Calculated properties

CuAu-ordered InAlAs2 in P-4m2 / HSE / net magnetic moment: 0.00 μB per atom
YZr5N4 in C2/m, monoclinic / r²SCAN / net magnetic moment: 0.00 μB per atom
BaPbHf2O6 in Imm2, orthorhombic / HSE / net magnetic moment: 0.00 μB per atom
PuNi2Ge2 in I4/mmm, tetragonal / r²SCAN / net magnetic moment: 0.00 μB per atom